First-principles data

rhombohedral FeCoPt₅ in R3m, No. 160
functional: PBEsol
ΔEf: -0.08 eV atom⁻¹

CsRbPtC2 in P3m1
functional: r2SCAN
ΔEf: -0.21 eV atom⁻¹

orthorhombic Sc₄In₃Te in Cmmm, No. 65
functional: HSE06
remark: doubtful: it includes the strain energy of another functional's geometry
ΔEf: -0.48 eV atom⁻¹

Y2InGa2P5 in I4mm
functional: OFR2
ΔEf: -0.65 eV atom⁻¹

monoclinic Sr₂Mg₂ZnGa₃Si₄ in Cm, No. 8
functional: r2SCAN
ΔEf: -0.25 eV atom⁻¹

tetragonal ThRhAs in P4̄2m, No. 111
functional: r2SCAN
ΔEf: -0.76 eV atom⁻¹

orthorhombic Mg₆Zn₄CdSi in Cmmm, No. 65
functional: PBEsol
ΔEf: -0.03 eV atom⁻¹

monoclinic Ca₂CoPt₃ in C2/m, No. 12
functional: LDA
remark: doubtful: it includes the strain energy of another functional's geometry
ΔEf: -0.77 eV atom⁻¹

orthorhombic Hf₄FeCu₃ in Pmmm, No. 47
functional: r2SCAN
remark: doubtful: it includes the strain energy of another functional's geometry
ΔEf: -0.10 eV atom⁻¹

orthorhombic silver aluminium diselenide in Amm2, No. 38
functional: PBEsol
ΔEf: -0.44 eV atom⁻¹

Mg4Pt3Cd in P4/mmm
functional: r²SCAN-L
remark: doubtful: it includes the strain energy of another functional's geometry
ΔEf: -0.67 eV atom⁻¹

ZrW3SSe7 in Cm
functional: r²SCAN+rVV10
ΔEf: -0.71 eV atom⁻¹

monoclinic BiSbSe₃ in P2₁/m, No. 11
functional: AM05
ΔEf: -0.31 eV atom⁻¹

orthorhombic K₂PbAs₂ in Ibam, No. 72
functional: PBEsol
ΔEf: -0.23 eV atom⁻¹

cubic IrRe₃ in Pm3̄m, No. 221
functional: HSE06
ΔEf: -0.13 eV atom⁻¹

orthorhombic Fe₂Pd₆Au in Fmmm, No. 69, ferromagnetic
functional: r2SCAN
remark: doubtful: it includes the strain energy of another functional's geometry
ΔEf: -0.12 eV atom⁻¹

trigonal ordered Al₀.₇₅In₀.₂₅SF in P3m1, No. 156
functional: GAM
remark: doubtful: it includes the strain energy of another functional's geometry
ΔEf: -1.57 eV atom⁻¹

RuCo5Cu2 in P-6m2
functional: GAM
remark: doubtful: it includes the strain energy of another functional's geometry
ΔEf: 0.17 eV atom⁻¹

rhombohedral Sn₆BiAs in R3m, No. 160
functional: r²SCAN+rVV10
remark: doubtful: it includes the strain energy of another functional's geometry
ΔEf: 0.08 eV atom⁻¹

hexagonal TeSe in P6₃mc, No. 186
functional: PBEsol
ΔEf: 0.35 eV atom⁻¹

tetragonal HfFeSi in P4/nmm, No. 129
functional: r2SCAN
ΔEf: -0.56 eV atom⁻¹

tetragonal AuCu₂Al₃ in P4/mmm, No. 123
functional: RPA@r²SCAN
ΔEf: -0.17 eV atom⁻¹

hexagonal YScCSe in P6₃mc, No. 186
functional: LDA
ΔEf: -1.24 eV atom⁻¹

trigonal Ce₂S₂Te in P3̄m1, No. 164
functional: r2SCAN
ΔEf: -2.17 eV atom⁻¹